Calculated properties

Rh(acac)(CO)2/O2 thermal ALD process for Rh on Rh(111), doses: 10 Pa for 2 s then 100 Pa for 10 s, with 5 s purges, acac: acetylacetonate
functional: a mean-field microkinetic model on r²SCAN+rVV10//rev-vdW-DF2 (worse than guessing on published processes)
remark: this model missed its lab check; depends on steps whose barriers are unknown; the model has no sink for the precursor's carbon, so any that stays limits growth; no sign that the precursor is stable; the slab's lower magnetic state isn't used
ALD window upper limit (scan range 50–400 °C): 325 °C

thermal ALD of Ru on Ru(10-15) from Ru(EtCp)2, then O3, then H2, doses: 10 Pa for 2 s then 100 Pa for 10 s then 100 Pa for 10 s, with 5 s purges
functional: a mean-field microkinetic model on r²SCAN+rVV10//rev-vdW-DF2 (worse than guessing on published processes)
remark: this model missed its lab check; every site acts as a step edge in the model; the precursor already loosens a ligand as it lands; the model has no sink for the precursor's carbon, so any that stays limits growth; no sign that the precursor is stable
ALD window upper limit (scan range 50–400 °C): 400 °C